Simulation summary

Q: What does DD-PBE0 on HSE06 geometries give for Lu on the Hf site in orthorhombic HfO₂ (Pca2₁, No. 29) (charge 0, spin 1/2, about C1 symmetry) (remark: a lower, rearranged state exists; the defect's images may have set the spin's place; the electron may be partly the host's own)?
A: The net spin on all the Hf atoms is -0.04 electrons, the net spin on all the Lu atoms is 0.01 electrons and the net spin on all the O atoms is 1.03 electrons.